VTiLa2O6 [C2/m] | HSE06 | largest atomic magnetic moment 2.06 Bohr magnetons | saturation magnetic polarisation Js 0.00 T | FM stabilisation energy against the most favourable competing order -32 meV per magnetic atom
Sc2FeCoRu2Sb2 [P-4m2] | r2SCAN | largest atomic magnetic moment 1.36 Bohr magnetons | saturation magnetic polarisation Js 0.00 T | spin polarization ratio at the Fermi energy (absolute value) 0.00 % | FM stabilisation energy against the most favourable competing order -16 meV per magnetic atom
Na2RuSbO6 [R-3] | r2SCAN | largest atomic magnetic moment 1.40 Bohr magnetons | saturation magnetic polarisation Js 0.00 T | FM stabilisation energy against the most favourable competing order -230 meV per magnetic atom
RhPd7Se4S4 [P-4] | r2SCAN | largest atomic magnetic moment 0.64 Bohr magnetons | saturation magnetic polarisation Js 0.00 T | FM stabilisation energy against the most favourable competing order -14 meV per magnetic atom
VAl2O4 [P4122] | HSE06 | largest atomic magnetic moment 2.12 Bohr magnetons | saturation magnetic polarisation Js 0.00 T | FM stabilisation energy against the most favourable competing order -247 meV per magnetic atom
Ru2IrO7 [Pnma] | r2SCAN+rVV10 | largest atomic magnetic moment 0.90 Bohr magnetons | saturation magnetic polarisation Js 0.00 T | spin polarization ratio at the Fermi energy (absolute value) 0.00 % | FM stabilisation energy against the most favourable competing order -73 meV per magnetic atom
Pt5CrNb [P4/nmm] | r2SCAN | largest atomic magnetic moment 3.34 Bohr magnetons | saturation magnetic polarisation Js 0.00 T | spin polarization ratio at the Fermi energy (absolute value) 0.00 % | FM stabilisation energy against the most favourable competing order -254 meV per magnetic atom
Sc2FeMnO6 [P31m] | r2SCAN+U (remark: the magnetic order is undecided) | largest atomic magnetic moment 3.87 Bohr magnetons | saturation magnetic polarisation Js 0.04 T | FM stabilisation energy against the most favourable competing order -115 meV per magnetic atom
CrScFeYN4 [Cmmm] | r2SCAN | largest atomic magnetic moment 3.09 Bohr magnetons | saturation magnetic polarisation Js 0.14 T | spin polarization ratio at the Fermi energy (absolute value) 71 % | FM stabilisation energy against the most favourable competing order -125 meV per magnetic atom
Cu2O5Se [Fddd] | r2SCAN | largest atomic magnetic moment 0.62 Bohr magnetons | saturation magnetic polarisation Js 0.00 T | FM stabilisation energy against the most favourable competing order -12 meV per magnetic atom
Fe14O21·2H2O [C2] | r2SCAN+U+rVV10 | largest atomic magnetic moment 3.94 Bohr magnetons | saturation magnetic polarisation Js 0.00 T | FM stabilisation energy against the most favourable competing order -255 meV per magnetic atom
Fe8ZnCu3O16 [P1] | r2SCAN+U | largest atomic magnetic moment 3.97 Bohr magnetons | saturation magnetic polarisation Js 0.90 T | FM stabilisation energy against the most favourable competing order -107 meV per magnetic atom